1. H2CoO2 [P-3m1], -0.8% biaxial strain in the (0001) plane: r2SCAN+rVV10 (remark: doubtful: the average over energy may be far from the value at the Fermi level itself, and can even change the other way) N(E) within ~0.2 eV of EF 0.995 states/eV per atom
2. Al₂AgCo [P4/mmm, No. 123], +1% [001] uniaxial strain: PBEsol N(E) within ~0.2 eV of EF 0.354 states/eV per atom, ⟨vF⟩ 5.798 10⁵ m/s, spin polarization P close to the Fermi level 4.26 %, maximum spin magnetic moment on a single atom 0.485 μ_B
3. Pd3Co3Si2Ge [Pm], +6.75% shear strain between [001] and [010]: PBEsol N(E) within ~0.2 eV of EF 0.798 states/eV per atom, spin polarization P close to the Fermi level -44.84 %, maximum spin magnetic moment on a single atom 1.075 μ_B, strain energy per atom 14.41 meV/atom, τ_shear 5.221 GPa
4. SnSi2 [I4/mmm]: PBEsol N(E) within ~0.2 eV of EF 0.456 states/eV per atom, ⟨vF⟩ 12.51 10⁵ m/s, energy difference ΔE with respect to the P-3m1 phase 120.8 meV/atom
5. Al₅CoW₂ [P4/mmm, No. 123]: r2SCAN N(E) within ~0.2 eV of EF 0.305 states/eV per atom, spin polarization P close to the Fermi level -63.42 %, maximum spin magnetic moment on a single atom 1.679 μ_B
6. ScB3N4 [P-6m2]: r2SCAN+rVV10 N(E) within ~0.2 eV of EF 0.244 states/eV per atom
7. rutile PtO₂: PBE N(E) within ~0.2 eV of EF 0.477 states/eV per atom
8. Na₂Cl₃ [R-3c, No. 167]: r2SCAN N(E) within ~0.2 eV of EF 1.110 states/eV per atom